compound & symmetry & case & method & remark & result \\
\hline
corundum (alumina) & - & La-Si pair (La$_\text{Al}$–Si$_\text{Al}$), defect charge of -1 & r2SCAN & - & Bader charge on a single Al atom at 2.9 Å from the defect centre 2.51 e; Bader charge on a single O atom at 2.9 Å from the defect centre -1.64 e; Bader charge on a single O atom at 3.2 Å from the defect centre -1.68 e; Bader charge on a single O atom at 3.3 Å from the defect centre -1.59 e; Bader charge on a single Al atom at 3.5 Å from the defect centre 2.50 e; Bader charge on a single O atom at 3.6 Å from the defect centre -1.68 e \\
clean GaN(10-10) & - & Al atom (in AlCl2; bonded to 2 Cl, and to 2 N and Ga of the surface) of reacted AlCl3 (split into AlCl2 (on Ga and N) and Cl (on Ga)), surface coverage 1.01 nm⁻² & r²SCAN on r²SCAN+rVV10 geometries & other products may be lower & Q$_{Bader}$ of Al (ground state) 2.39 e; Bader charge of Al with the core hole (hole charge included) 2.54 e; increase in the adsorbate's Bader electron population with the core hole (an overestimate of the charge transfer) 0.46 \\
wurtzite aluminum nitride & P6$_3$mc, No. 186 & Ti-Zn pair (Ti$_\text{Al}$–Zn$_\text{Al}$), defect charge of 0 & r2SCAN & - & mean Bader charge per atom for 2 Al atoms lying 4.1 Å from the defect center 2.41 e; Bader charge on a single N atom at 4.4 Å from the defect centre -2.41 e; mean Bader charge per atom for 2 Al atoms lying 4.4 Å from the defect center 2.41 e \\
amorphous HfO$_2$ surface with OH at an areal density of 6.7 nm⁻² & - & Al atom (bonded to 3 N, and to O of the surface) of intact adsorbed Al(NMe2)3, surface coverage 0.84 nm⁻² & r²SCAN on r²SCAN+rVV10 geometries & one small patch, and a learned potential made the glass; at best metastable, as a reacted form is lower & Q$_{Bader}$ of Al (ground state) 2.43 e; Bader charge of Al with the core hole (hole charge included) 2.78 e; increase in the adsorbate's Bader electron population with the core hole (an overestimate of the charge transfer) 0.19 \\
bare Al(111) surface & - & surface Al atom (bonded to 9 Al, and to Cl and Ta of the adsorbate; 0.2 Å above the adsorbate-free surface's top heavy atom) beside intact adsorbed TaCl5, surface coverage 0.91 nm⁻² & r²SCAN on r²SCAN+rVV10 geometries & - & Q$_{Bader}$ of Al (ground state) 0.33 e; Bader charge of Al with the core hole (hole charge included) -1.11 e \\